Task: estimate the LAK on r²SCAN geometries result for an O atom (bonded to 2 In and 1 Ga; to 3 In and 1 Ga without the defect; 2.42 Å from the defect) at an O vacancy holding two H (charge 0; as two H on metals; the missing O was bonded to 1 In, 2 Ga and 1 Zn; nearest metals Ga at 1.7 Å, Zn at 1.8 Å, In at 2.2 Å, Ga at 3.1 Å and In at 3.7 Å) in amorphous In-Ga-Zn oxide (In:Ga:Zn = 2:1:1) (remark: such values missed their lab check; a learned potential made the glass).
Answer: ¹⁷O quadrupolar coupling constant C_Q 5.69 MHz

Task: estimate the LAK on r²SCAN geometries result for an O atom (bonded to 4 In at 2.09 to 2.33 Å) in amorphous In-Zn-O with In:Zn = 1:1 (defect-free, quenched sample 5) (remark: such values missed their lab check; a learned potential made the glass).
Answer: ¹⁷O quadrupolar coupling constant C_Q -3.14 MHz

Task: estimate the r²SCAN with semicore states result for an O atom (bonded to 4 In at 2.12 to 2.29 Å) in amorphous oxide with a metal composition of In:Ga:Zn = 4:1:1 (defect-free, quenched sample 5) (remark: such values missed their lab check; a learned potential made the glass).
Answer: ¹⁷O quadrupolar coupling constant C_Q -1.32 MHz

Q: What does r2SCAN give for an O atom (bonded to 3 In and 1 Ga; 3.71 Å from the defect) at interstitial H (charge -1; as a hydroxyl; nearest metals In at 2.5 Å, In at 2.5 Å, In at 2.6 Å, In at 2.8 Å and In at 3.2 Å) in amorphous In-Ga oxide (In:Ga = 3:1) (remark: such values missed their lab check; a learned potential made the glass; metals trap two of the electrons, and in HSE06 such forms are almost never as stable as charge +1; includes a lasting rearrangement of the glass)?
A: The ¹⁷O quadrupolar coupling constant C_Q is 3.57 MHz and the quadrupolar asymmetry parameter η_Q is 0.63.